Calculated properties

Formula, Space group, System, Functional, Remark, Result
YNi2B2C, I4/mmm, -1% biaxial strain in the (001) plane, PBEsol, -, DOS near EF (about ±0.2 eV) 0.504 states/eV per atom
Mg2ZrGeO6, R3, -, PBE, doubtful, orientationally averaged effective hole mass (harmonic average) 1.745 m0